(101)-oriented α-cristobalite SiO<sub>2</sub> with 4.9 single surface silanol groups per square nanometer, etch step (*O)3Ge(OH) + HCl(g) → (*O)3GeCl + H2O(g) (HCl replacing OH; Ge in place of the reacting Si atom), simulation cell of 1.63 nm²
functional: HSE06-D3(BJ)//r2SCAN+rVV10 with a ωB97M-V cluster correction
remark: r2SCAN+rVV10 missed its lab check on barriers
energy barrier from the adsorbed reactants to the transition state: 0.57 eV
barrier height relative to the separated reactants: 0.23 eV
energy barrier for the back reaction from the adsorbed product complex: 0.73 eV

HCO adsorbed on Si-terminated IrSi(011) (axes b < a < c)
functional: rev-vdW-DF2
Bader net charge Q<sub>ads</sub>: -0.62 e
work-function difference between the surface with and without the adsorbate, one adsorbate per 1.57 nm²: -0.09 eV
largest harmonic frequency of the adsorbed species: 2962 cm⁻¹

non-crystalline In–Ga–Zn oxide with [In]:[Ga]:[Zn] = 2:1:1, In atom (neighbours O at 2.01, 2.07, 2.12, 2.25 and 2.29 Å; nearest metal Zn at 3.10 Å; 1.98 Å from the defect) at an O vacancy (charge +1; the missing O was bonded to 3 In and 1 Ga; nearest metals In at 1.9 Å, In at 2.0 Å, Ga at 2.4 Å, In at 2.8 Å and Zn at 3.3 Å)
functional: LAK on r2SCAN geometries
remark: a learned potential made the glass; it may ionize in a larger cell; this form is never the stable one in HSE06
s-like net spin within the atom's PAW radius: 0.007 electrons
p-projected spin density integrated over the atomic PAW sphere: 0.012 electrons
d contribution to the atomic spin moment inside the PAW sphere: 0.008 electrons

a-Ga-Zn-O (Ga:Zn = 1:1) containing an H_i defect, number of atoms: 162, sample index: 4, Fermi level: CBM, reference: ½H<sub>2</sub>
functional: HSE
remark: a learned potential made the glass; the activation energy is too high, to judge by measurements
formation plus migration energy for long-range diffusion, from the lowest-energy site, charge state +1: 0.94 eV